{"formula": "Mg7Sn", "sg": "P-6m2", "xc": "PET-MAD-S 1.6 (machine-learned potential)", "volume [Å³ per atom]": 22.7}
{"formula": "GaIn3As2Sb2", "sg": "Pmm2, #25", "xc": "r2SCAN", "volume [Å³ per atom]": 30.2}
{"formula": "AuTiZr2", "sg": "P4/mmm, #123", "case": "-1.6% equibiaxial strain in (100)", "xc": "PBEsol", "volume [Å³ per atom]": 19.1}
{"formula": "Zn3CdSe4", "sg": "R3m, #160", "case": "-2.4% equibiaxial strain in (11-20)", "xc": "PBEsol", "volume [Å³ per atom]": 23.1}
{"formula": "L12 yttrium trialuminide", "sg": "Pm-3m, #221", "xc": "vdW-DF3-opt2", "volume [Å³ per atom]": 19.1}
{"formula": "VCrNi10", "sg": "C2/m", "xc": "r2SCAN", "remark": "doubtful", "volume [Å³ per atom]": 10.8}
{"formula": "HfTaNbC3", "sg": "Imm2", "case": "-0.5% uniaxial strain along [100]", "xc": "PBEsol", "volume [Å³ per atom]": 11.3}
{"formula": "AlBP2", "sg": "P3m1", "xc": "PBEsol", "volume [Å³ per atom]": 15.8}